DFT results

[r2SCAN on r2SCAN+rVV10 geometries] non-crystalline HfO2 carrying 6.7 fluorine atoms per nm² of surface, intact adsorbed SiMe3(NMe2), surface coverage 0.84 nm⁻² (remark: one small patch, and a learned potential made the glass; the surface is metastable, as it has a lower form): shift of the vacuum level by the adsorbate (relative to the adsorbate-free surface) = -0.88 eV
[r2SCAN on r2SCAN+rVV10 geometries] dried amorphous SiO2, with strained, exposed Si and 1.4 free OH per nm², intact adsorbed BuPO3H2, coverage 0.69 per nm² (remark: one small patch, and a learned potential made the glass; the surface is metastable, as it has a lower form; at best metastable, as a reacted form is lower): shift of the vacuum level by the adsorbate (relative to the adsorbate-free surface) = -0.83 eV
[r2SCAN on r2SCAN+rVV10 geometries] clean Si(100)-p(2×2) surface with asymmetric dimers, intact adsorbed pyrrole, surface coverage 0.85 nm⁻²: shift of the vacuum level by the adsorbate (relative to the adsorbate-free surface) = -0.62 eV
[r2SCAN on r2SCAN+rVV10 geometries] (0001) face of beta-Si3N4 bearing 6.0 NH2 and 6.0 NH species per square nanometre, adsorbed product of the step N-MoF5* + N2H4 → N-MoF4(NHNH2)* + HF (earlier: MoF6 binds at N-H and loses F as HF), surface coverage 0.67 nm⁻² (remark: the product may have lower forms): shift of the vacuum level by the adsorbate (relative to the adsorbate-free surface) = 1.25 eV
[r2SCAN on r2SCAN+rVV10 geometries] a-Al2O3 (7.2 OH/nm²), intact adsorbed SiH2(NMe2)2, surface coverage 0.90 nm⁻² (remark: one small patch, and a learned potential made the glass; the surface is metastable, as it has a lower form): shift of the vacuum level by the adsorbate (relative to the adsorbate-free surface) = -0.87 eV
[r2SCAN on r2SCAN+rVV10 geometries] Si0.5Ge0.5(100)-(2×1), with one H on each dimer atom, intact adsorbed O3, coverage 0.82 per nm² (remark: one random arrangement of the alloy; at best metastable, as a reacted form is lower; a bond of the surface opens): shift of the vacuum level by the adsorbate (relative to the adsorbate-free surface) = 0.38 eV
[r2SCAN on r2SCAN+rVV10 geometries] clean amorphous InGaZnO4 surface, reacted H2O (split into OH (on Ga and In) and H (on O)), surface coverage 0.86 nm⁻² (remark: one small patch, and a learned potential made the glass; other products may be lower): shift of the vacuum level by the adsorbate (relative to the adsorbate-free surface) = -0.70 eV
[r2SCAN on r2SCAN+rVV10 geometries] hydroxylated (-111) surface of monoclinic ZrO2 with 4.5 bridging OH groups per nm², reacted Cl2 (split into Cl (on Zr) and ClHO (with OH from the slab, on Zr)), surface coverage 0.75 nm⁻² (remark: other products may be lower): shift of the vacuum level by the adsorbate (relative to the adsorbate-free surface) = 0.51 eV